crystal & space group & functional & result \\
\hline
Ba2InTaS6 & P21/c & r2SCAN+rVV10 & S 3p orbital occupancy per atom 4.9; centroid of the occupied S 3p PDOS (E_VBM = 0) -1.83 eV \\
Y4Ag2AuAl & R-3m & r2SCAN & Al 3p orbital occupancy per atom 2.6; centroid of the occupied Al 3p PDOS (EF = 0) -1.83 eV \\
Au4InGe & C2/m & r2SCAN & Au 5d orbital occupancy per atom 9.7; centroid of the occupied Au 5d PDOS (EF = 0) -4.59 eV; In 5s orbital occupancy per atom 1.5; centroid of the occupied In 5s PDOS (EF = 0) -5.26 eV; In 5p orbital occupancy per atom 2.0; centroid of the occupied In 5p PDOS (EF = 0) -3.63 eV \\
AgAlBr4 & P-42c & r2SCAN+rVV10 & Ag 4d orbital occupancy per atom 9.9; centroid of the occupied Ag 4d PDOS (E_VBM = 0) -1.82 eV; Al 3p orbital occupancy per atom 1.6; Br 4p orbital occupancy per atom 5.4; centroid of the occupied Br 4p PDOS (E_VBM = 0) -2.14 eV \\
SrIrIn4 & Cmcm & r2SCAN & Ir 5d orbital occupancy per atom 8.2; centroid of the occupied Ir 5d PDOS (EF = 0) -2.27 eV; In 5s orbital occupancy per atom 1.2; centroid of the occupied In 5s PDOS (EF = 0) -5.40 eV; In 5p orbital occupancy per atom 2.1; centroid of the occupied In 5p PDOS (EF = 0) -2.86 eV \\
La2U2S9 & Pmma & r2SCAN & S 3p orbital occupancy per atom 4.4; centroid of the occupied S 3p PDOS (EF = 0) -3.09 eV \\
CaAuSb & P6_3/mmc & r2SCAN & Au 5d orbital occupancy per atom 9.8; centroid of the occupied Au 5d PDOS (EF = 0) -5.56 eV; Sb 5s orbital occupancy per atom 1.7; centroid of the occupied Sb 5s PDOS (EF = 0) -10.37 eV; Sb 5p orbital occupancy per atom 4.4; centroid of the occupied Sb 5p PDOS (EF = 0) -3.47 eV \\
KMg3AlSi3O10(OH)2 & P1 & r2SCAN & K 3p orbital occupancy per atom 6.0; centroid of the occupied K 3p PDOS (E_VBM = 0) -11.36 eV; Al 3p orbital occupancy per atom 0.7; centroid of the occupied Al 3p PDOS (E_VBM = 0) -2.87 eV; H 1s orbital occupancy per atom 0.3; centroid of the occupied H 1s PDOS (E_VBM = 0) -5.38 eV \\
ZnScInSe3 & P2_1/m & r2SCAN+rVV10 & Zn 3d orbital occupancy per atom 10; centroid of the occupied Zn 3d PDOS (E_VBM = 0) -7.37 eV; Sc 3d orbital occupancy per atom 1.6; In 5s orbital occupancy per atom 1.9; centroid of the occupied In 5s PDOS (E_VBM = 0) -3.25 eV; In 5p orbital occupancy per atom 1.0 \\
Ag2HgF5 & C2/c & r2SCAN & Ag 4d orbital occupancy per atom 9.6; centroid of the occupied Ag 4d PDOS (EF = 0) -2.02 eV; Hg 5d orbital occupancy per atom 9.9; centroid of the occupied Hg 5d PDOS (EF = 0) -5.03 eV; F 2p orbital occupancy per atom 5.7; centroid of the occupied F 2p PDOS (EF = 0) -3.90 eV \\
C16H19OP & Pc & r2SCAN+rVV10 & O 2p orbital occupancy per atom 5.0; centroid of the occupied O 2p PDOS (E_VBM = 0) -1.46 eV \\
Pr5As2O10Cl & C2/m & r2SCAN & Pr 5d orbital occupancy per atom 1.2; centroid of the occupied Pr 5d PDOS (E_VBM = 0) -2.64 eV; As 4s orbital occupancy per atom 1.3; centroid of the occupied As 4s PDOS (E_VBM = 0) -6.86 eV; As 4p orbital occupancy per atom 1.8; centroid of the occupied As 4p PDOS (E_VBM = 0) -3.77 eV \\